First-principles data

With DFT-PBEsol, we obtain for Sn_{Al} (next to 12 Al) in Al5Cu2 [R-3m] (1/35 substitution) a density of states within about 0.4 eV of the Fermi level of 0.359 states/eV per atom.
With DFT-HSE06, we obtain for neutral Si_{Ge} in Ge2RhSiSr [I4mm] (supercell of 25 atoms) a density of states within about 0.4 eV of the Fermi level of 0.312 states/eV per atom.
Calculations on TaW2 [P6_3/mmc] with DFT-HSE06 yield a density of states within about 0.4 eV of the Fermi level of 0.547 states/eV per atom.
With v2-sregTM, we obtain for neutral V_{Pt} (site 4 of 4) in Pt9Sc2Zn [P4/mmm] (supercell of 24 atoms) a density of states within about 0.4 eV of the Fermi level of 0.658 states/eV per atom.
With HSEsol, we obtain for Sb substituting for Sn in Zr5Sn3C [P63/mcm] (1 in 12) a density of states within about 0.4 eV of the Fermi level of 0.423 states/eV per atom.
With r²SCAN+SOC, we obtain for neutral C_{i} in AlGaScZn [Pmmm] (supercell of 32 atoms) a density of states within about 0.4 eV of the Fermi level of 0.290 states/eV per atom.
Calculations on neutral Mn_{V} (14-fold site) in Mn4V3W [Pmmm] (supercell of 32 atoms) with optB88-vdW yield a density of states within about 0.4 eV of the Fermi level of 0.693 states/eV per atom, a spin polarisation near the Fermi level of 10.17 %, a net spin moment of the cell of 3.416 μB and a largest spin moment on one atom of 2.688 μB.
Calculations on S_{Se} (4-fold site) in Chevrel-phase BiMo6Se8 (1/16 substitution) with GFN1-xTB (tight binding) (remark: doubtful: the cells may differ in a second way, such as a distortion that only some of them made, so their differences needn't come from the stated change) yield a density of states within about 0.4 eV of the Fermi level of 0.610 states/eV per atom.
Calculations on P substituting for C (site 1 of 3) in HfZrCN [P3m1] (8.33% P) with DFT-PBEsol yield a density of states within about 0.4 eV of the Fermi level of 0.258 states/eV per atom.
Calculations on NbPd14Ti [Cmmm] with DFT-HSE06 (remark: doubtful) yield a density of states within about 0.4 eV of the Fermi level of 0.369 states/eV per atom.
With DFT-r2SCAN, we obtain for Ge4PdPtV6 [Pm] a density of states within about 0.4 eV of the Fermi level of 0.673 states/eV per atom.
With DFT-HSE06, we obtain for Rh_{Ir} in Co3Ir3W2 [P-6m2] (16.7% Rh substitution) a density of states within about 0.4 eV of the Fermi level of 0.309 states/eV per atom, a spin polarisation near the Fermi level of -10.51 %, a net spin moment of the cell of 8.193 μB and a largest spin moment on one atom of 1.768 μB.
Calculations on Fe4MoPt [F-43m] with AM05 (remark: doubtful) yield a density of states within about 0.4 eV of the Fermi level of 0.870 states/eV per atom, a spin polarisation near the Fermi level of -9.03 % and a largest spin moment on one atom of 1.837 μB.
With SOGGA11, we obtain for Zr3GeSi [C2/m] a density of states within about 0.4 eV of the Fermi level of 0.726 states/eV per atom.
Calculations on Ta_{Nb} (site 3 of 3) in AuNb7 [P4/mmm] (1/28 substitution) with SOGGA yield a density of states within about 0.4 eV of the Fermi level of 0.857 states/eV per atom.
Calculations on neutral Ag_{Zn} (next to 4 Ag and 8 Zn) in Ag4Zn3 [I4/mmm] (supercell of 35 atoms) with DFT-r2SCAN (remark: doubtful) yield a density of states within about 0.4 eV of the Fermi level of 0.269 states/eV per atom.